| crystal | space group | method | remark | net magnetization [Bohr magnetons per atom] |
|---|---|---|---|---|
| Y12Fe5Pb | Immm | LDA | the magnetic order is undecided | 0.07 |